1. Sc4SnTe4 in C2/m: r2SCAN+rVV10 mean ε2 over 800–2500 nm (interband only, no Drude term) 9.0
2. La4GeS3 in R-3m: r2SCAN+rVV10 mean ε2 over 800–2500 nm (interband only, no Drude term) 18
3. HfPdGa2 in Pnma: r2SCAN mean ε2 over 800–2500 nm (interband only, no Drude term) 33
4. TiNb2Zn6 in P6/mmm: r2SCAN mean ε2 over 800–2500 nm (interband only, no Drude term) 31
5. Ti2IrPt in Cmmm: r2SCAN mean ε2 over 800–2500 nm (interband only, no Drude term) 25
6. Nb2RuGa3 in P63/mmc: r2SCAN mean ε2 over 800–2500 nm (interband only, no Drude term) 40
7. Ti5WIr4 in P4/mmm: r2SCAN mean ε2 over 800–2500 nm (interband only, no Drude term) 39
8. Y3Mg3PtSi2 in P-62m: r2SCAN mean ε2 over 800–2500 nm (interband only, no Drude term) 24
9. Zr2Ti2C3 in C2/m: r2SCAN mean ε2 over 800–2500 nm (interband only, no Drude term) 19
10. Ti4Ga2AlGe5 in I-4m2: r2SCAN mean ε2 over 800–2500 nm (interband only, no Drude term) 32
11. LaYRu2Si4 in Pm: r2SCAN mean ε2 over 800–2500 nm (interband only, no Drude term) 23
12. MoMnGaC in P-6m2: r2SCAN mean ε2 over 800–2500 nm (interband only, no Drude term) 39